Calculated properties

HSE06 run on TlAuI4 [C2/c, No. 15] finished: calculated band gap = 1.4 eV
r2SCAN+rVV10 run on K2AuPSe4 [P21/m] finished: volume per atom = 28 Å3/atom